Hf (P63/mmc), basal ⟨a⟩ edge dislocation, 1/3⟨11-20⟩(0001) slip system, line direction ξ = ⟨1-100⟩, dipole supercell with cores 27 Å apart by r2SCAN on PBEsol geometries (remark: not checked against measurements) => line energy (core and elastic parts) 0.984 eV/Å
GaAs (F-43m), 30° Shockley partial, Burgers vector 1/6⟨112⟩, line along ⟨110⟩, glide plane (111), core structure: glide set, with its core atoms paired along the line, dipole array with cores 19 Å apart by HSE06 on r2SCAN geometries (remark: not checked against measurements) => line energy (core, elastic and stacking fault parts, mean of the As and Ga cores) 0.394 eV/Å
GaN (P63mc), threading screw (c-type) dislocation, Burgers vector [0001], line along [0001], core structure: double 6 ring, with bonds between like atoms, dipole array with cores 19 Å apart by dielectric-dependent r2SCAN hybrid on r2SCAN geometries (remark: not checked against measurements) => line energy (core and elastic parts) 3.794 eV/Å
AlN (P63mc), threading screw (c-type) dislocation, Burgers vector [0001], line along [0001], core structure: double 6 ring, with bonds between like atoms, dipole array with cores 19 Å apart by HSE06 on r2SCAN geometries (remark: not checked against measurements) => line energy (core and elastic parts) 4.609 eV/Å